Computed values

* copper chromium tin selenide CuCrSnSe4 (Imma): DFT (r2SCAN) average volume per atom 22.1 A^3/atom
* copper nickel fluoride CuNiF4 (Pc): r2SCAN+U C11 174 GPa, C12 85.5 GPa, C13 85.8 GPa, C22 116 GPa, C23 81.0 GPa, C33 135 GPa
* Sc4Ru3Pt intermetallic (R-3m): DFT (r2SCAN) plasma energy 6.15 eV, Fermi-surface rms average of vF 7.14 ×10⁵ m/s, resistivity–mean free path product (ρλ) 9.76 ×10⁻¹⁶ Ω m², smallest principal plasma frequency 6.06 eV, highest plasma frequency ωp in any direction 6.19 eV, ρ × λ (best axis) 9.65 ×10⁻¹⁶ Ω m²
* Sc8CoAg2 intermetallic (C2/m): DFT (r2SCAN) average Bader volume of Sc 14.7 Å3, average Bader volume of Co 38.9 Å3, average Bader volume of Ag 38.6 Å3